Calculated properties

Within HSE06 (relaxed in HSE06) + transition-state theory with r2SCAN prefactors, hydrogen interstitial defect in amorphous In-Ga-Zn oxide of metal composition In:Ga:Zn = 5:1:6 (simulation cell of 162 atoms, sample ID 1) (remark: a learned potential made the glass; the activation energy is too high, to judge by measurements) is found to have a log10 of the diffusivity's Arrhenius prefactor in cm²/s (charge +1, 100 to 400 °C) of -0.9.
O-site vacancy in 1:2 In:Ga amorphous oxide (cation atomic ratio) (simulation cell of 180 atoms, sample ID 6) was studied in HISS + transition-state theory with r2SCAN prefactors (remark: a learned potential made the glass; not checked against measurements; corrected for the glass's own relaxation), where its log10 of the diffusivity's Arrhenius prefactor in cm²/s (charge +2, 100 to 400 °C) equals -0.5.
an O vacancy in amorphous In-Ga-Zn oxide (In:Ga:Zn = 1:1:4) (156-atom sample no. 5) was studied in HISS + transition-state theory with r2SCAN prefactors (remark: a learned potential made the glass; not checked against measurements; corrected for the glass's own relaxation), where its log10 of the diffusivity's Arrhenius prefactor in cm²/s (charge +2, 100 to 400 °C) equals -1.1.
O-site vacancy in 5:1 Ga:Zn amorphous oxide (cation atomic ratio) (simulation cell of 174 atoms, sample ID 7) was studied in HSE06 (relaxed in HSE06) + transition-state theory with r2SCAN prefactors (remark: a learned potential made the glass; not checked against measurements), where its log10 of the diffusivity's Arrhenius prefactor in cm²/s (charge +2, 100 to 400 °C) equals -2.0.
Within HSE06 + transition-state theory with r2SCAN prefactors, O vacancy in a-InGaZnO4 (quench rate 270 K/ps) (simulation cell of 168 atoms, sample ID 2) (remark: a learned potential made the glass; not checked against measurements; corrected for the glass's own relaxation) is found to have a log10 of the diffusivity's Arrhenius prefactor in cm²/s (charge +2, 100 to 400 °C) of 1.2.
interstitial H in amorphous In-Ga-Zn oxide (In:Ga:Zn = 1:4:1) (174-atom sample no. 8) was studied in HISS + transition-state theory with r2SCAN prefactors (remark: a learned potential made the glass; the activation energy is too high, to judge by measurements), where its log10 of the diffusivity's Arrhenius prefactor in cm²/s (charge +1, 100 to 400 °C) equals -0.7.